Relaxed structures from a DFT study of the reaction H2O* → OH* + H* on Si-terminated Mo3Si(110) precovered with 17.7 O per nm²

They can include metastable forms and reference structures, such as a clean host or a free molecule. Learned potentials proposed many of the starting structures, and made any amorphous part.

A slab (Mo48O24Si24), relaxed in rev-vdW-DF2 with the first 32 atoms held:
96
Lattice="11.9807 0 0 -3.9936 11.2955 0 0 0 22.5" pbc="T T F"
Si 5.99 0 6
Si 9.984 1.412 6
Si 1.997 2.824 6
Si 5.99 4.236 6
Si -1.997 5.648 6
Si 1.997 7.06 6
Si 5.99 8.472 6
Si -1.997 9.884 6
Mo 0.499 0.706 6.865
Mo 3.494 0.706 6.865
Mo -0.499 3.53 6.865
Mo 8.486 3.53 6.865
Mo 4.493 6.354 6.865
Mo 7.488 6.354 6.865
Mo 0.499 9.178 6.865
Mo 3.494 9.178 6.865
Mo 7.987 0.706 7.729
Mo 5.99 2.118 7.729
Mo 3.994 3.53 7.729
Mo 1.997 4.942 7.729
Mo 0 6.354 7.729
Mo -1.997 7.766 7.729
Mo 7.987 9.178 7.729
Mo 5.99 10.589 7.729
Mo 1.498 2.118 8.594
Mo 10.483 2.118 8.594
Mo 6.489 4.942 8.594
Mo 9.485 4.942 8.594
Mo 2.496 7.766 8.594
Mo 5.491 7.766 8.594
Mo -1.498 10.589 8.594
Mo 1.498 10.589 8.594
Si 4.001 9.918 9.348
Si 4.001 1.412 9.395
Si -0.014 4.336 9.416
Si -0.029 8.503 9.441
Si 7.969 11.236 9.399
Si 8.024 2.837 9.451
Si 4.024 5.556 9.462
Si 7.924 7.092 9.454
Mo 9.547 0.62 10.407
Mo 6.659 0.729 10.444
Mo 5.41 3.394 10.439
Mo 2.451 3.639 10.368
Mo 1.466 6.36 10.352
Mo -1.411 6.494 10.405
Mo -2.595 9.127 10.447
Mo 6.426 9.206 10.459
Mo -0.045 2.177 10.921
Mo 3.93 7.699 10.941
Mo 1.974 0.534 10.987
Mo 7.906 4.933 11.074
Mo 1.981 9.205 11.12
Mo 0.074 10.711 11.087
Mo 10.2 3.636 11.347
Mo 5.88 6.267 11.359
Mo 7.969 2.322 12.012
O 1.87 2.35 11.967
O 9.355 6.081 12.03
Mo -0.264 8.19 12.11
O 4.906 9.098 12.138
Mo 7.611 10.881 12.054
Mo 3.396 5.052 12.16
Mo 3.926 2.203 12.26
Mo 8.271 7.751 12.313
O 2.888 10.705 12.255
Mo 0.568 5.332 12.37
Mo 4.878 11.033 12.777
Si 6.002 3.851 12.853
O 1.539 0.117 13.02
O 4.569 0.277 13.031
Si 6.139 0.851 13.064
O 7.607 4.167 13.079
O 1.553 8.593 13.124
Si -2.196 9.789 13.122
O 9.616 2.629 13.155
O -1.203 4.578 13.238
O 5.208 5.238 13.217
Si 2.704 7.417 13.196
O 6.414 7.421 13.187
Si 11.097 1.909 13.31
Si 1.425 3.317 13.404
O 8.198 9.363 13.549
O 2.114 5.944 13.634
Si -1.871 6.043 13.607
O -0.372 6.748 13.602
O 10.642 0.391 13.722
O 5.498 2.434 13.671
O 3.067 3.43 13.709
Si 5.25 8.434 13.719
O 7.631 1.058 13.808
O -0.903 9.225 13.835
O 0.363 2.406 14.301
O 8.924 6.838 14.282
O 3.907 7.703 14.278
O 5.332 9.859 14.427
